DFT results

r2SCAN + SOC run on CoAsS (cobalt sulfarsenide) [P213, no. 198], free carriers (electrons) (remark: The undoped crystal's own electrons and holes change the coefficient by 10 μV/K or more up to 10¹⁹ per cm³ at 900 K, and the second set's often at heavier doping and lower temperature too. Those values hang on the gap, and on giving electrons and holes the same relaxation time. r2SCAN usually makes a gap too narrow. HSE06 gives these bands a gap of 1.72 eV) finished: Seebeck coefficient α for a doping density of 1e+18/cm³ at 900 K = -79 uV/K, Seebeck coefficient α for a doping density of 1e+19/cm³ at 900 K = -621 uV/K, Seebeck coefficient α for a doping density of 1e+20/cm³ at 900 K = -455 uV/K, Seebeck coefficient α for a doping density of 1e+21/cm³ at 900 K = -258 uV/K